Simulation summary

formula  symmetry  theory  result
zincblende GaSb  -  r2SCAN+rVV10  mean atomic volume 28.5 Å^3/atom
BaSb  P$\bar{6}$2m  r2SCAN meta-GGA  κ$_{ph}$,a (300 K, r2SCAN BTE) 2.09 W/m·K; κ$_{ph}$(300 K) parallel to b from the Peierls–Boltzmann equation at the r²SCAN level 2.09 W/m·K; c-axis phonon thermal conductivity κ$_{ph}$ at room temperature (Boltzmann transport equation, r²SCAN meta-GGA) 1.96 W/m·K; phonon MFP at 50% of cumulative κ$_{L}$ at room temperature from the Boltzmann transport equation with r2SCAN 25.8 nm; isotope-pure κ$_{ph}$ at room temperature, averaged over directions (BTE, r2SCAN) 2.05 W/m·K; τ$_{4ph}$⁻¹/τ$_{tot}$⁻¹ for heat-carrying modes (r2SCAN-BTE, T = 300 K) 6.9 %
BaCaCoN$_{2}$  C2/m  r2SCAN meta-GGA  site magnetic moment (max.) 1.62 μB; spontaneous magnetization 0.00 T; FM stabilisation energy against the most favourable competing order -133 meV per magnetic atom
Ga$_{2}$SnTe  I$\bar{4}$2d  r2SCAN+rVV10  max. AOFM for longitudinal acoustic waves 274.46 10⁻¹⁵ s³/kg; largest Brillouin scattering figure of merit n⁷p²/ρv 14387 10⁻⁹ m² s/kg; pressure derivative of the average refractive index (dn/dP) -74.19 10⁻³ per GPa; maximum stress-optic coefficient 16.03 per TPa
CaAuCd  Pnma  r2SCAN meta-GGA  calculated density 8.25 g/cc; energy relative to the most stable decomposition products -37 meV atom⁻¹; atomisation energy per atom 2.86 eV/atom; density of states at the Fermi level 0.41 per eV per atom
MgIn$_{2}$SnAs$_{4}$  I$\bar{4}$2m  r2SCAN meta-GGA  r2SCAN-calculated ε$_{inf}$ 10.94
MgCd$_{2}$ZnSe$_{4}$  I$\bar{4}$2m  HSE06 hybrid DFT  calculated min. direct gap 2.19 eV
Ti$_{3}$Al$_{2}$O  P4$_{1}$32  r2SCAN, at 300 K with vibrations  V(300 K) from r2SCAN with phonon contributions 13.75 Å^3/atom